Calculated properties

Calculations on cupric molybdate-III (space group P1̄) with PBEsol (remark: not the ground state; doubtful) yield a near-Fermi-level density of states (DOS, window half-width ≈ 0.4 eV) of 0.229 states/eV per atom. Calculations on Ba₅Al₆ (space group P6̄m2) with PBEsol yield a near-Fermi-level density of states (DOS, window half-width ≈ 0.4 eV) of 0.683 states/eV per atom. Calculations on a neutral C interstitial in IrCu₃ (space group P6₃/mmc) (supercell size: 24 atoms) with r2SCAN yield a near-Fermi-level density of states (DOS, window half-width ≈ 0.4 eV) of 0.692 states/eV per atom. With HSE06, we obtain for HgSn₃SbAs (space group P2₁/m) a near-Fermi-level density of states (DOS, window half-width ≈ 0.4 eV) of 0.404 states/eV per atom. With r2SCAN, we obtain for Sb substituting for Ir in Ba2IrBiN (space group P4/mmm) (1 in 6) a near-Fermi-level density of states (DOS, window half-width ≈ 0.4 eV) of 0.379 states/eV per atom. With HSE06, we obtain for Al substituting for Ga in Ta₁₀Ga₆N (space group P3̄1m) (1 in every 12 substituted) (remark: doubtful: the average over energy may be far from the value at the Fermi level itself, and can even change the other way) a near-Fermi-level density of states (DOS, window half-width ≈ 0.4 eV) of 0.304 states/eV per atom. Calculations on MnCo₂Al (space group Fm3̄m) with vdW-DF-C09 yield a near-Fermi-level density of states (DOS, window half-width ≈ 0.4 eV) of 0.719 states/eV per atom, a DOS spin polarization near E_F of 70.33 % and a largest on-site spin moment of 2.484 μ_B. With r2SCAN, we obtain for Sr3Zn8Ga3 (space group P-1) a near-Fermi-level density of states (DOS, window half-width ≈ 0.4 eV) of 0.386 states/eV per atom. Calculations on Nb3Te4 (space group P63/m) with PBEsol yield a near-Fermi-level density of states (DOS, window half-width ≈ 0.4 eV) of 0.430 states/eV per atom. Calculations on YAuSi (space group P6₃mc) with WC yield a near-Fermi-level density of states (DOS, window half-width ≈ 0.4 eV) of 0.455 states/eV per atom. With r2SCAN+D3(BJ)-ATM+SOC, we obtain for a neutral Ba interstitial in Ba₂Au (space group I4/mmm) (supercell size: 27 atoms) a near-Fermi-level density of states (DOS, window half-width ≈ 0.4 eV) of 0.898 states/eV per atom. Calculations on neutral Pd on the In site (next to 12 Pd) in Pd₇In₃ (space group C2/m) (supercell size: 30 atoms) with PBEsol (remark: doubtful: it relaxed to a cell whose proportions differ from the given one's by over 8%) yield a near-Fermi-level density of states (DOS, window half-width ≈ 0.4 eV) of 0.519 states/eV per atom. Calculations on B substituting for C (next to 3 Ta and 3 Ti) in TaTi₂C₃ (space group P3̄m1) (1 in every 12 substituted) with r2SCAN+SOC yield a near-Fermi-level density of states (DOS, window half-width ≈ 0.4 eV) of 0.229 states/eV per atom. With HSE06, we obtain for HfTi₂Ga₂ (space group P4/mbm) a near-Fermi-level density of states (DOS, window half-width ≈ 0.4 eV) of 0.712 states/eV per atom, a Voigt–Reuss–Hill shear modulus of 90.65 GPa, a Hill-averaged Young's modulus of 220.4 GPa, a C11 of 253.3 GPa, a C12 of 62.60 GPa and a C13 of 85.72 GPa. Calculations on a neutral La interstitial in La2ScGe2 (space group P4/mbm) (30-atom cell) with r2SCAN+SOC yield a near-Fermi-level density of states (DOS, window half-width ≈ 0.4 eV) of 0.821 states/eV per atom. With HSE06, we obtain for a neutral vacant Ir site (site 1 of 3) in Sr₂MgIr₄Ge₃ (space group P4̄m2) (supercell size: 30 atoms) a near-Fermi-level density of states (DOS, window half-width ≈ 0.4 eV) of 0.347 states/eV per atom.